DFT results

compound	symmetry	case	functional	remark	result
[Fe(NH₃)₂(H₂O)₄]³⁺(aq) + NH₃(aq) ⇌ [Fe(NH₃)₃(H₂O)₃]³⁺(aq) + H₂O	-	-	PBE0-D3(BJ)/SMD//B3LYP-D4 with no outer waters	the same calculation in ωB97M-V/SMD missed its lab check; the method's mean absolute error on like measurements is 8.8 log units	common logarithm of the equilibrium binding constant at 25 °C 6.9
amorphous InGaZnO_x (In/Ga/Zn molar ratio 1/1/2)	-	Zn atom (bonded to 3 O; to 4 O without the defect; 1.66 Å from the defect) at an O vacancy (charge 0; the missing O was bonded to 2 In and 2 Zn; nearest metals Zn at 1.7 Å, In at 1.7 Å, In at 2.3 Å, Zn at 3.0 Å and Ga at 3.5 Å)	HSE06 on r2SCAN geometries	such values missed their lab check; a learned potential made the glass; the structure isn't a minimum in HSE06	⁶⁷Zn quadrupolar coupling constant C_Q 7.4 MHz
HfCp2Me2 adsorbed on Mo(110), with half a layer of O in threefold hollows (2×1)	-	coverage 0.89 per nm², reacted: split into HfC11H13 (on O) and CH3 (on Mo), 1 Hf-C bond opened	rev-vdW-DF2	not checked against measurements; other products may be lower	reactive adsorption energy relative to the gas-phase molecule (negative = exothermic) -1.95 eV
HCl on Si-terminated tetragonal MoSi₂(112) with 7.3 preadsorbed Si atoms/nm²	-	simulation cell of 1.24 nm² in the surface plane	rev-vdW-DF2	the search may have missed a lower arrangement of the layer	Bader charge on the adsorbate (net) -0.15 e; work function change upon adsorption, ΔΦ 0.17 eV; highest harmonic vibrational frequency of the adsorbate 1795 cm⁻¹
InGaZnO₄ in the amorphous phase	-	Ga atom (bonded to 4 O; 2.82 Å from the defect) at an O vacancy (charge 0; the missing O was bonded to 1 In, 2 Ga and 1 Zn; nearest metals In at 1.6 Å, Zn at 2.0 Å, Ga at 2.3 Å, Ga at 2.5 Å and Ga at 2.8 Å)	LAK on r2SCAN geometries	such values missed their lab check; a learned potential made the glass	⁷¹Ga quadrupolar coupling constant C_Q 13.1 MHz
zinc-blende GaP	F-43m	Si migration by the interstitial mechanism, path: the lowest for long-range travel, charge 0	PBEsol	a rival form or path lies close; not checked against measurements	volume of migration, defined as +∂Em/∂p -4.6 Å^3; rate of change of the diffusion barrier with equibiaxial tensile strain in the (001) plane, lowest value over orientations 6 meV/%; highest slope of migration energy vs. tensile biaxial strain in the (001) plane among hop orientations 70 meV/%; minimum strain derivative of the migration barrier over orientations, uniaxial stress along [110] (tensile strain positive) -7 meV/%; (∂Em/∂ε)_max over orientations, uniaxial stress along [110], tension positive 49 meV/%
gaseous Nb(NtBu)(NEt2)2	-	name: (tert-butylimido)bis(diethylamido)niobium	ωB97X-D3(BJ)	-	Nb Hirshfeld charge 0.60 e; Hirshfeld charge q(NtBu) -0.32 e; least positive Hirshfeld charge on one diethylamido ligand -0.16 e; most positive Hirshfeld charge on one diethylamido ligand -0.12 e; Hirshfeld atomic spin population of niobium 0.96; integrated Hirshfeld spin density on the tert-butylimido ligand 0.00
amorphous In-Ga-Zn oxide (In:Ga:Zn = 4:2:3)	-	O atom (bonded to 3 In; to 4 In without the defect; 2.99 Å from the defect) at an O vacancy (charge +2; the missing O was bonded to 2 In, 1 Ga and 1 Zn; nearest metals Ga at 2.1 Å, In at 2.4 Å, In at 2.5 Å, Zn at 2.7 Å and In at 3.0 Å)	HSE06 on r2SCAN geometries	such values missed their lab check; a learned potential made the glass	¹⁷O C_Q -3.68 MHz